Simulation summary

With DFT (PBEsol), we obtain for a neutral vacancy on the Zn sublattice in MgZnGe2O6 in No. 146 (pure-element reservoirs, 40-atom supercell) an E_f of 6.0 eV. Calculations on Mg3NiO4 in Pm-3m with PET-OMat-S (machine-learned potential) (remark: not the ground state) yield an atomic volume of 10 Å³/atom.